r2SCAN+rVV10 gives LiTaO₃(112̄0) covered by cubic ZnS(110) a work of separation per unit area of 1.19 J/m2 and a minimum atom–atom distance between film and substrate of 1.98 Å.

r2SCAN+rVV10 with HSE06 band edges predicts that an Ir(001)/polar orthorhombic hafnia-type HfO₂(110) stack has a φBn of 3.13 eV.

r2SCAN meta-GGA gives the ScSn₂/InP(001) contact an interfacial energy γ of 0.01 J/m2.

r2SCAN+rVV10 with HSE06 band edges gives Pmc21 ScAlN2(100) [wurtzite (11-20)] on R-3m Ca2AsI(10-14) a valence-band offset (ScAlN₂ minus Ca₂AsI) of -2.09 eV and a conduction-band offset (ScAlN₂ minus Ca₂AsI) of 0.02 eV.